DFT results

Crystal; Symmetry; lab value; Theory; Enthalpy of formation [eV per atom]
titanium monosulfide; P6₃/mmc; formation enthalpy = -271.96 kJ/mol (NiAs type, 298 K); DFT (PBE); -1.42
NbTa2Si6; C2/m; -; DFT (PBE); -0.42